Calculations on the surface reaction BOH_ads → OH_ads + B_ads on single-crystal Mo(321) with harmonic transition-state theory on rev-vdW-DF2 (remark: this method missed its lab check on barriers) yield a log10 of the rate constant of the forward reaction in s⁻¹ at 200 °C of 6.4, a log10 of the rate constant of the forward reaction in s⁻¹ at 300 °C of 7.5, a log10 of the rate constant of the forward reaction in s⁻¹ at 400 °C of 8.3 and a log10 of the reverse reaction rate per site in s⁻¹ at unit coverages and 300 °C of 4.5.
Calculations on the decomposition of the BO adsorbate to B and O adatoms on ruthenium (0001) with harmonic transition-state theory on RPBE//rev-vdW-DF2 yield a log10 of the rate constant of the forward reaction in s⁻¹ at 200 °C of -9.2, a log10 of the rate constant of the forward reaction in s⁻¹ at 300 °C of -5.5, a log10 of the rate constant of the forward reaction in s⁻¹ at 400 °C of -2.8 and a log10 of the reverse reaction rate per site in s⁻¹ at unit coverages and 300 °C of 0.7.
With harmonic transition-state theory on rev-vdW-DF2, we obtain for the elementary step *SiN → *N + *Si on the Al/Rh-terminated (110) surface of RhAl (remark: this method missed its lab check on barriers; only an estimate, as no saddle converged) a log10 of the rate constant of the forward reaction in s⁻¹ at 200 °C of 0.5, a log10 of the rate constant of the forward reaction in s⁻¹ at 300 °C of 2.7, a log10 of the rate constant of the forward reaction in s⁻¹ at 400 °C of 4.2 and a log10 of the reverse reaction rate per site in s⁻¹ at unit coverages and 300 °C of 7.1.
Calculations on the reaction cyclo[CCHCHCHCHCH]* → CHCHCHCHCHC* on Si-terminated C49-TiSi2(021) (axes a < c < b) with harmonic transition-state theory on r2SCAN+rVV10//rev-vdW-DF2 (remark: the same calculation in rev-vdW-DF2 missed its lab check on barriers) yield a log10 of the rate constant of the forward reaction in s⁻¹ at 200 °C of 0.2, a log10 of the rate constant of the forward reaction in s⁻¹ at 300 °C of 2.2, a log10 of the rate constant of the forward reaction in s⁻¹ at 400 °C of 3.7 and a log10 of the reverse rate constant in s⁻¹ at 300 °C of 4.5.